Formula  Space group  Case  Functional  Remark  Result
UCuAs2  P4/nmm  -  PET-OMat-S (machine-learned potential)  -  volume per atom 19 Å³ per atom
CrHfF₆  I4/mmm, tetragonal  AFM, alternating (001) planes  PBEsol  -  maximum local spin moment 3.691 μ_B; energy relative to the FM-initialized state -1.45 meV per Cr atom
Ti₅Ir  Cmmm, orthorhombic  -  LDA  -  electronic density of states near the Fermi level (within about 0.2 eV) 1.725 states/eV per atom
K3BAs2  C2/c  -  rSCAN  -  effective mass of electrons 0.58 mₑ
Ba₂PbTiO₆  Fm-3m, cubic  (001) plane strained biaxially by +2%  PBEsol  doubtful  orientationally averaged effective hole mass (harmonic average) 1.198 mₑ
RuI3  P-31m  -  LDA  doubtful  volume per atom 30 Å³ per atom
Ce₂N₂Cl₅  Cmmm, orthorhombic  -  r2SCAN  -  E_f -1.2 eV per atom
TiMo₃N₄  P2/m, monoclinic  -  PET-MAD-S 1.6 (machine-learned potential)  -  Hill shear modulus 167.0 GPa; E_Hill 414.4 GPa; Voigt-Reuss-Hill Poisson ratio ν_VRH 0.241; longitudinal wave velocity of the polycrystalline aggregate 7.739 km/s; polycrystalline shear wave velocity 4.522 km/s; Debye characteristic temperature from elastic data 694.0 K
CaFeRhP₂  F222, orthorhombic  I-4m2 configuration  r2SCAN  -  lattice parameter along the a axis 5.520 Å; lattice constant b 5.521 Å; c-axis length 9.813 Å; crystal density 5.792 g/cm^3; avg. NN distance rNN 2.439 Å
Fe₄CoSi₂  R-3m, rhombohedral  -  BEEF-vdW  -  magnetization M 1.1 μB/atom
Ag2CdSiS2Se2  C2  -0.8% biaxial strain in the (001) plane  AM05  -  theoretical minimum direct energy gap 0.772 eV
Ca₄MgCdP₂As₂  Cm, monoclinic  (001) plane strained biaxially by -0.5%  r2SCAN  -  orientationally averaged effective hole mass (harmonic average) 0.544 mₑ; strain energy 0.476 meV atom⁻¹; average in-plane normal stress (+ tensile, − compressive) -0.561 GPa
Fe₃Pt₂Ni₅  P4/mmm, tetragonal  -  SevenNet-l3i5 (machine-learned potential)  -  bulk elastic modulus 197 GPa
PbHgSeTe  P4mm, tetragonal  -  PET-OMat-S (machine-learned potential)  -  E_f -0.2 eV per atom
VPdN₂  I-42d, tetragonal  lattice fixed to that of MnPdN₂  PBEsol  -  electronic density of states near the Fermi level (within about 0.2 eV) 0.643 states/eV per atom
Ti6NbAl5  Cmmm  +2.4% biaxial strain in the (010) plane  HSE06  -  theoretical VBM–CBM gap 0.0 eV